Simulation summary

compound & symmetry & case & theory & remark & result \\
\hline
MgZn2O3 & No. 186 & P = 12 GPa & PW91 & - & hole effective mass (harmonic mean over directions) 0.739 mₑ \\
PdNb2Te6 & - & two-dimensional (2D) nanosheet & GGA-PBEsol & - & E_vac − EF 4.62 eV \\
Ga2AlP2As & No. 156 & - & B3LYP & - & calculated band gap 2.42 eV \\
rock-salt BaSe & Fm-3m & +2.4% uniaxial strain along [111] & RPBE & - & hole effective mass (harmonic mean over directions) 0.505 mₑ \\
Li2HCl & No. 166 & - & GGA-PBEsol & - & lattice parameter a 3.328 Å; c 15.94 Å; crystal density 1.641 g/cm3; average nearest-neighbor distance 2.292 Å; shortest H–X distance (X in the first shell) 2.243 Å; d_max from H to its first coordination shell 2.243 Å \\
RuWTi2O8 & Cm & - & LDA & - & N(E) within ~0.4 eV of EF 0.227 states/eV per atom \\
Ta2RuN3 & No. 143 & - & MACE-MPA-0 (machine-learned potential) & - & formation energy per atom -0.63 eV/atom \\
SbVF8 & No. 12 & - & GGA-PBE & doubtful & N(E) within ~0.2 eV of EF 0.109 states/eV per atom; spin polarisation in the vicinity of the Fermi level 5.82 % \\